According to GGA-PBEsol, Sr2Cr3As2O2 (I-4m2, #119) ((001) plane strained biaxially by -3%, remaining dimensions unchanged) has a net magnetic moment μ of 0.37 Bohr magnetons per atom.